HSE06 gives Hf3ZrTi2Au3Cu3 (Cmm2, no. 35) (uniaxial strain ∥ [001]: +1.2%) a calculated Eg of 0.00 eV.

LDA predicts that YScInN3 (I4mm) (-0.8% biaxial strain in the (001) plane) has a cell volume per atom of 12.4 Å³ per atom.

rev-vdW-DF2 predicts that Pd3Cu (Pm-3m, no. 221) has an average DOS within approximately ±0.4 eV of the Fermi level of 1.001 states/eV per atom.

rVV10 predicts that ZrTiSe4 (P2/m) (+3% biaxial strain in the (100) plane) has a unit-cell edge length a of 5.986 Å, a unit-cell parameter b of 3.819 Å, a c-axis lattice parameter of 6.618 Å, a calculated density of 4.995 g/cc, an average nearest-neighbor distance of 2.648 Å and a minimum distance from Zr to its nearest neighbors of 2.727 Å.